DFT results

Within rev-vdW-DF2, the band of the rock of CH2 bonded to C and O (mixed with the O-C stretch of CH2 bonded to C and O; the 2nd highest in wavenumber of 3 such; one mode per cell) at the reacting site after the step O-HfCl3* + glycol → O-HfCl2(OCH2CH2OH)* + HCl (earlier: HfCl4 binds at O-H and loses Cl as HCl) on low-cristobalite SiO2(101) (single-silanol coverage: 4.9 nm⁻²) (1.6 nm² supercell) (remark: not checked against measurements; the product may have lower forms) is found to have an I_IR per cell (E ⊥ surface) of 0.0 km/mol.
CH3NHCH2CH2N(CH3)CH3 adsorbed on Al-terminated NiAl(100) was studied in optB88-vdW//rev-vdW-DF2 (remark: the same calculation in rev-vdW-DF2 missed its lab check on binding energies), where its Gibbs adsorption energy within the harmonic approximation at 200 °C and 10 Pa equals -0.56 eV, its Gibbs adsorption energy within the harmonic approximation at 300 °C and 10 Pa equals -0.24 eV and its Gibbs adsorption energy within the harmonic approximation at 400 °C and 10 Pa equals 0.08 eV.
Within DFT-r2SCAN, Pd on Ta's site in TaB2 in P6/mmm is found to have a q_Bader(Pd) of -0.09 e, a μ(Pd) of 0 μ_B, a relaxation volume ΔV_rel of 3.1 Å3, a minimum Pd-B distance of 2.19 Å and a minimum Pd-Ta distance of 2.65 Å.
Within PBEsol at r2SCAN's lattice, a pair made of a substitutional B dopant and the Fe interstitial in diamond cubic Si (charge +1, Cs but nearly C3v symmetry, local vibrational mode: the highest of 2) is found to have a harmonic wavenumber for a supercell of 64 lattice sites with single-k-point sampling of 627 cm⁻¹.
a freestanding (101)-oriented tetragonal ZrO2 (P42/nmc) thin film with a thickness of 6 cation layers (La/F codoped, 1 La for Zr and 1 F for O per 45 Å² cell, cation layer 2, clean, hkl relative to a 3.6 Å × 3.6 Å × 5.2 Å cell) was studied in r2SCAN+rVV10 (remark: not checked against measurements), where its shortest lanthanum–fluorine distance equals 3.30 Å and its average change in host bond vectors far from the dopant sites equals 0.03 Å.
A pair made of C-site F and Si-site Ti in 4H-SiC (4H phase, q = +1, C and Si lattice sites with 4 C–Si distances of 1.88–1.90 Å and 4 Si–C distances of 1.88–1.89 Å, respectively) was studied in DFT-r2SCAN (remark: such values missed their lab check), where its C 1s binding energy shift relative to defect-free bulk in the initial-state approximation (single atom 2.3 Å from the defect centre) equals 0.11 eV, its Si 2p core-electron binding energy shift ΔCEBE referenced to defect-free bulk (initial-state model, mean of 2 atoms at a distance of 2.4 Å from the defect centre) equals 1.57 eV, its Si 2p binding energy shift relative to defect-free bulk in the initial-state approximation (single atom 2.5 Å from the defect centre) equals -0.23 eV, its C 1s core-electron binding energy shift ΔCEBE referenced to defect-free bulk (initial-state model, mean of 2 atoms at a distance of 2.7 Å from the defect centre) equals 0.12 eV, its mean C 1s BE shift vs. defect-free bulk in the initial-state approximation (2 atoms 3.1 Å from the defect centre, lower-valued of 2 groups at this distance) equals 0.47 eV and its average initial-state C 1s core-level shift (CLS, binding-energy scale) from pristine bulk for 2 atoms in the shell 3.1 Å from the defect center, higher in value of the shell's 2 environments equals 0.94 eV.
Zr-site Tc in m-ZrO2 (charge +1, spin 1, about C1 symmetry, nucleus: Tc with 7 O at 1.92 to 2.17 Å, part of the defect and with the most spin) was studied in r2SCAN on HSE06 geometries (remark: not checked against measurements), where its eQV_zz/h for the technetium-99 nucleus equals -26.3 MHz.
peracetic acid (PAA) oxidation of the Si–Si bond of the Si model cluster SiF3–SiH2SiH3 in aqueous solution (with 3 extra water molecules treated explicitly, 1 mol L⁻¹ etchant, oxidation via a multistep mechanism) was studied in B3LYP-D4/C-PCM (remark: this method missed its lab check), where its G(top) − G(bottom) at 25 °C for the two points that set the ωB97M-V barrier equals 31.6 kJ/mol.
the aqueous cleavage of the Si-O bond of Si(OSi(OH)3)(OH)2-OSi(OH)3 (a cluster model of SiO2) by water (helped by H3PO4) (3 extra explicit H2O, [etchant] = 1 M, associative pathway) was studied in ωB97M-V/C-PCM//B3LYP-D4 (remark: this method missed its lab check), where its free energy of the pre-reaction complex with respect to the isolated reactants at 25 °C equals 12.1 kJ/mol, its ΔG_IM relative to the sum of the isolated reactants (adduct intermediate, T = 25 °C) equals 52.5 kJ/mol, its Gibbs free energy ΔG at 25 °C of the second transition state, involving cleavage of the Si–O bond and 2 hydrogen transfers, referenced to infinitely separated reactants equals 78.3 kJ/mol and its free energy of the product complex with respect to the isolated reactants at 25 °C equals 23.2 kJ/mol.
the reaction H2* + O* → OH* + H* on Si-terminated Mo5Si3(110) was studied in r2SCAN+rVV10//rev-vdW-DF2 (remark: the same calculation in rev-vdW-DF2 missed its lab check; DFT didn't follow the whole path), where its activation energy E_a (reference: reactants adsorbed separately) equals 0.84 eV.
A pair made of N-site S and the H interstitial in α-GaN (M_tot = 1 μ_B at q = +1, M_tot = 0 μ_B at q = 0, metastable state at q = +1) was studied in DD-r2SCAN + one-dimensional multiphonon theory with HSE06 coupling (remark: one charge is never the lowest (negative U); the pair isn't bound at some charges; such values missed their lab check badly, and real capture can be far faster), where its σ_p (direct multiphonon, 300 K, q = 0) equals 1.2e-17 cm².
Within LAK on r2SCAN geometries, an O atom (bonded to 3 Ga and 1 Zn; to 2 Ga and 1 Zn without the defect; 2.39 Å from the defect) at an O vacancy holding two H (charge 0; as two H on metals; the missing O was bonded to 2 Ga and 2 Zn; nearest metals Zn at 1.7 Å, Ga at 2.0 Å, Ga at 2.2 Å, Zn at 2.4 Å and Zn at 3.5 Å) in amorphous gallium-zinc oxide (2:1 Ga:Zn) (remark: such values missed their lab check; a learned potential made the glass) is found to have an oxygen-17 quadrupolar coupling C_Q of 3.14 MHz.
Within r2SCAN on rescaled PBEsol geometries, a freestanding 0.52-nm-thick (100)-oriented thin film of Ni in Fm-3m, #225 (3-layer slab) is found to have a Fermi-level DOS per atom of 1.32 states/(eV atom).
Cleavage fracture on a (111) plane decorated with P_Ir substitutional defects in Ir in Fm-3m, #225 (P areal density 3.91 nm⁻², i.e. 1 per 4 in-plane primitive cells, uncharged cell, interlayer spacing 2.22 Å at the cut) was studied in DFT-r2SCAN, where its decohesion stress at 0.25 Å opening without atomic relaxation equals 30.5 GPa, its decohesion stress at 0.45 Å opening without atomic relaxation equals 34.7 GPa, its decohesion stress at 0.65 Å opening without atomic relaxation equals 31.7 GPa, its decohesion stress at 0.9 Å opening without atomic relaxation equals 24.9 GPa, its decohesion stress at 1.4 Å opening without atomic relaxation equals 12.8 GPa and its decohesion stress at 2.2 Å opening without atomic relaxation equals 3.80 GPa.
Within DFT-r2SCAN, an O atom (bonded to 3 In at 2.11 to 2.14 Å) in amorphous indium-zinc oxide (1:1 In:Zn) (pristine structure from quench run 6) (remark: such values missed their lab check; a learned potential made the glass) is found to have an oxygen-17 quadrupolar coupling C_Q of 4.13 MHz and a quadrupolar asymmetry of 0.67.
Mg-site Bi in tetragonal MgF2 was studied in DFT-HSE06 (remark: spin-orbit coupling matters here, and is left out; the host's gap may be too narrow), where its (+1/0) CTL above the VBM equals 6.90 eV, its (+1/0) CTL below the CBM equals 2.56 eV, its (0/−1) CTL above the VBM equals 8.12 eV, its (0/−1) CTL below the CBM equals 1.35 eV, its (−1/−2) CTL above the VBM equals 8.69 eV and its (−1/−2) CTL below the CBM equals 0.78 eV.